DFT results

## gas-phase oxygen transfer Ir(acac)(CO)2 + N2O → IrO(acac)(CO)2 + N2, acac: acetylacetonate
ωB97X-D3(BJ) results
Ir–O internuclear separation for the new bond in the first-listed product: 1.77 Å
Mayer bond order (MBO) of the newly formed Ir–O bond in the first product: 1.66
first product's Hirshfeld charge on iridium: 0.32 e

## Mo₂C in Pbcn, No. 60, Ni diffusion by exchange with a vacancy, on Mo's site, paired with a vacancy of Mo, axes a < c < b, rich limits set by the pure elements or spontaneous vacancies, ignoring other compounds
RPBE on r2SCAN geometries results
remark: the same calculation in r2SCAN missed its lab check; a lower path may be missing; diffusion in real samples may be far faster
activation energy of diffusion with equilibrium vacancies, Mo-rich: 4.87 eV
activation energy of diffusion with equilibrium vacancies, C-rich: 4.60 eV

## reaction Mo((CH3)3CN)* → Mo* + (CH3)3CN* on Mo/Si-terminated tetragonal MoSi2(110)
harmonic transition-state theory on r2SCAN+rVV10//rev-vdW-DF2 results
remark: the same calculation in rev-vdW-DF2 missed its lab check on barriers; the saddle is mainly another motion than the bond's breaking
200 °C forward rate constant, log10(k/s⁻¹): 8.1
300 °C forward rate constant, log10(k/s⁻¹): 8.8
400 °C forward rate constant, log10(k/s⁻¹): 9.2
300 °C reverse rate constant per site at unit coverages, log10(k/s⁻¹): 7.4

## reaction CH3* → CH2* + H* on Si-terminated ZrSi2(021) (axes c < a < b)
r2SCAN+rVV10//rev-vdW-DF2 results
remark: the same calculation in rev-vdW-DF2 missed its lab check
energy barrier for the surface reaction from the adsorbed initial state: 1.15 eV

## otherwise clean Al₀.₅Ga₀.₅N(10-10) surface, reaction NH3(g) + CH3* → NH2* + CH4(g) (exchange with a surface group; the molecule's H atom bonds to the surface group's C atom, and the rest of the molecule stays on the surface) at a surface Ga atom, a neighbouring N bears H, 1.27 nm² cell
r2SCAN+rVV10 results
remark: one random arrangement of the alloy; the saddle covers only a later part of the step
zero-point energy correction to the activation energy from the adsorbed state: -0.14 eV
zero-point energy correction to the transition-state energy relative to the separated reactants: -0.03 eV

## Ru(0001)-(2×2) with 0.25 ML of O in hcp sites, N atom (in C6H18HfN3; bonded to 2 C and Hf; one of 2 alike) of the adsorbed product of the step Hf(NMe2)4 → Hf(NMe2)3* + NMe2*, coverage 0.99 per nm²
RPBE ΔSCF on r2SCAN+rVV10 geometries results
remark: its lab check passed, but had no case like this; the product may have lower forms; the hole is probably overscreened in this small cell
BE(N 1s) relative to the Fermi edge with single-line experimental calibration: 397.74 eV

## YZn5 in P6/mmm, r2SCAN structure
r2SCAN + SOC + Boltzmann transport with a constant mean free path results
remark: the same calculation in r2SCAN missed its lab check
effective carrier density derived from the magnitude of the averaged Hall coefficient at 295 K: 3.07 ×10²² cm⁻³
Hall mobility μ_H at 295 K per nanometer of mean free path: 1.46 cm²/(V s)

## asymmetric 40.5° grain boundary (5 -14 3)/(-5 -13 6) (Σ23) in CsCl-type IrAl
RPBE results
remark: not checked against measurements
grain boundary energy: 1.3 J m⁻²

## a single Cu adatom on bare wurtzite ZnO(10-10), unreacted with the surface
rev-vdW-DF2 results
remark: the same calculation in r2SCAN+rVV10 missed its lab check
energy released on adsorbing a free atom from vacuum (positive if exothermic): 1.79 eV

## Mo(110) slab with a p(2×1) array of O adatoms in threefold-coordinated hollows (½ monolayer), surface Mo atom (bonded to O and 10 Mo, and to O and C of the adsorbate; 1.1 Å below the adsorbate-free surface's top heavy atom) beside intact adsorbed W(CO)6, coverage 0.89 per nm²
r2SCAN+rVV10 results
remark: at best metastable, as a reacted form is lower
Mo–O bond length: 2.07 Å
minimum bond distance r_min(Mo–Mo): 2.60 Å
longest Mo–Mo bond: 3.17 Å
Mo–O bond length to the adsorbate: 2.17 Å
Mo–C bond length to the adsorbate: 2.47 Å

## amorphous Si₃N₄ with surface densities of 4.3 NH₂ and 4.3 NH per nm², reaction N-H* + Ru(EtCp)(NC4H4) → N-Ru(NC4H4)* + EtCpH (Ru(EtCp)(NC4H4) = (ethylcyclopentadienyl)(pyrrolyl)ruthenium), 1.16 nm² cell, gas at 10 Pa
transition-state theory on HSE06-D3(BJ)//r2SCAN+rVV10 results
remark: r2SCAN+rVV10 missed its lab check on sticking probabilities; a structure isn't fully relaxed; its edge-sharing tetrahedra may be unusually reactive; one patch of a glass that a learned potential made; the product can fall back, so it assumes a further step that takes 1 s; the slab has a lower form; with estimated vibrations
log10(r_net / s⁻¹) per site at 150 °C, competing reactions neglected: -25.3
log10(r_net / s⁻¹) per site at 250 °C, competing reactions neglected: -23.3
log10(r_net / s⁻¹) per site at 350 °C, competing reactions neglected: -21.0
log10(r_net / s⁻¹) per site at 450 °C, competing reactions neglected: -17.8

## reaction RuO4* → RuO3* + O* on Al-terminated RuAl(100) precovered with 6.5 CH3 per nm², 1.07 nm² cell
harmonic transition-state theory on RPBE//rev-vdW-DF2 results
remark: the barrier may be too high, as the path starts above the reactants' lowest state; the saddle has no imaginary mode on a rigid slab; the layer rearranges into a higher form than its reference, and a lower one may exist; may be too fast, as any rise to the separated fragments isn't counted
log10(reaction probability per collision from the gas) at 300 °C, site blocking by the layer ignored: 0.0

## InGaZnO₄ (amorphous), O atom (bonded to 2 In and 2 Zn at 2.01 to 2.14 Å), defect-free, quenched sample 5
HSE06 on r2SCAN geometries results
remark: such values missed their lab check; a learned potential made the glass
¹⁷O C_Q: -3.44 MHz

## conversion of adsorbed Ti(NH₂)Br₃ to adsorbed Ti(HBr)(NH)Br₂ on the N/Ti-terminated TiN(100) surface
rev-vdW-DF2 results
remark: this method puts whole depositions too far uphill
ΔE_rxn (species adsorbed separately): 2.37 eV

## gaseous HfCl2(NMe2)2, name: dichlorobis(dimethylamido)hafnium
B2GP-PLYP-D3(BJ)//ωB97X-D3(BJ) results
remark: not checked against measurements
vertical ionisation energy (VIE): 8.53 eV
adiabatic ionization energy: 7.85 eV
EA (adiabatic): 0.01 eV
VDE (anion): 1.00 eV

## amorphous Al₂O₃ sandwiched between two Pt(111) electrodes, Al atom (bonded to 6 O at 1.86 to 2.12 Å; 3.4 Å into the amorphous Al2O3 from the electrode's outer plane) in a stack
PBEsol ΔSCF on r2SCAN geometries results
remark: atoms' shifts narrowly missed their lab check; one small model of the interface; the shift's zero is unsure by a few tenths of an eV; the frozen core made Al's shifts 12% off in test molecules
Al 2p XPS chemical shift referenced to the average binding energy of amorphous Al₂O₃ sites 3 to 5.5 Å from the metal: 0.31 eV
initial-state Al 2p core-level BE shift (zero at the mean line 3–5.5 Å from the metal in amorphous Al₂O₃): 0.40 eV
final-state part of the Al 2p CLS (vs. a-Al₂O₃ mean, 3–5.5 Å from the metal): -0.09 eV

## normal-density SiO₂ continuous random network generated by bond switching, reaction Si-O + HF → Si-F + H-O of one molecule with one Si-O bond, at one 1.64 Å bond picked for a low product, with the attacked Si bonded to 4 O, and the leaving O to 2 Si at an angle of 143° to the bond
r2SCAN+rVV10 results
remark: barely checked against measurements; the glass is a bond-switching model; probably about 0.2 eV too low, to judge by coupled cluster on molecules
transition-state energy relative to the gas-phase molecule and pristine glass: 0.55 eV
activation energy E_a from the lowest-energy pre-reaction state at the bond: 0.93 eV

## dissociation of adsorbed MoO(OH) into adsorbed MoO₂ and H on Mo/N-terminated β-Mo₂N(001)
r2SCAN+rVV10//rev-vdW-DF2 results
remark: this method puts whole depositions too far uphill
ΔE_rxn (species adsorbed separately): -0.49 eV

## (2×2)-O_fcc/Ir(111) at θ_O = 0.25, Co atom (bonded to 5 C and Co) of intact adsorbed dicobalt hexacarbonyl tert-butylacetylene, coverage 0.98 per nm²
r2SCAN on r2SCAN+rVV10 geometries results
remark: at best metastable, as a reacted form is lower
ground-state QTAIM charge of Co: 0.58 e
Bader charge on Co in the core-hole state, including the charge of the hole: 0.41 e
number of electrons gained by the adsorbate on core-hole formation from Bader analysis, which overestimates the charge transfer: 0.88

## Al3Ta in I4/mmm, Al on Ta's site paired with one Ta vacancy, D022 structure
PBEsol + transition-state theory with r2SCAN vibrations results
remark: the same calculation in r2SCAN missed its lab check on diffusion in compounds
log10 of the defect diffusion coefficient along the c axis in cm²/s at 300 °C: -46.0

## non-crystalline HfO₂ with 6.7 surface OH groups per square nanometer, reaction O-H* + Hf(NEtMe)4 → O-Hf(NEtMe)3* + HNEtMe (Hf(NEtMe)4 = tetrakis(ethylmethylamido)hafnium) at a full inhibitor layer of (dimethylamino)trimethylsilane (bound by SiMe3(NMe2) + H* → SiC3H9* + C2H7N; 2.5 per nm²), 1.19 nm² cell
r2SCAN+rVV10 results
remark: not checked against measurements; a surface atom is drawn up, over an unknown barrier; one patch of a glass that a learned potential made; other bonds change too
reaction energy to the fully separated products, referenced to the separated reactants: 0.68 eV

## Rh–I pair (neutral atoms, isolated), lowest electronic state found, the interaction energy over the bare nuclei's repulsion
scalar-relativistic r2SCAN results
remark: not checked against measurements
screening function χ at an internuclear separation of 1.4 Å: 0.00182
screening function χ at an internuclear separation of 1.5 Å: 0.00121
screening function χ at an internuclear separation of 1.6 Å: 0.000770
screening function χ at an internuclear separation of 1.8 Å: 0.000244
screening function χ at an internuclear separation of 2 Å: -1.62e-05
screening function χ at an internuclear separation of 2.2 Å: -0.000142

## gas-phase dissociative electron attachment e⁻ + TeCl(NHMe) → Te(NHMe)⁻ + Cl
ωB97M-V//ωB97X-D3(BJ) results
remark: not checked against measurements
0 K thermochemical threshold energy: 1.21 eV

## Pca2₁ Hf₀.₅Zr₀.₅O₂ with 3.12% Ca on cation sites, compensated by vacancies on 1.56% of O sites, (111) film at +2% biaxial strain, one quasi-random Zr16Hf15CaO63 cell, lowest unconstrained path found for polarization reversal in 32 formula units
LDA results
remark: not checked against measurements
ferroelectric switching barrier: 20.4 meV per formula unit